DFT results

According to DFT-LDA, a cadmium dopant on an antimony site (9-fold site) in Ti₂SiSb₃ in P-4m2 (1 in 12) (remark: doubtful: the average over energy may be far from the value at the Fermi level itself, and can even change the other way) has a DOS within ~0.4 eV of EF of 0.480 states/eV per atom. At the GAM level, MgCdSn₂F₁₂ in I4/mmm (remark: doubtful: the cell and its end members may not have kept one structure) shows an excess enthalpy over a mechanical mixture of P4/mmm MgSnF₆ and P4/mmm CdSnF₆ of -12.56 meV per atom. According to HSE, the (1 0 0) face of In₄AlP₄Sb in Imm2 (8.4 Å film) has an average nearest-neighbor distance ⟨dNN⟩ of 2.507 Å, a separation of the film's two opposite outermost atomic planes of 7.502 Å and a shortest interatomic distance of 2.336 Å. According to GGA-PBEsol, a neutral vacant gold site in La₂Rh₂Au in Cmmm (25-atom cell, from the pure elements) has a defect formation enthalpy ΔHf of 2.01 eV.